Computed values

At the SCAN level, orthorhombic Pb2ZrTiO6 (lead zirconium titanium oxide) in Pmm2 (-2.25% equibiaxial strain in (001)) (remark: doubtful) shows a CBM effective mass of 0.52 mₑ.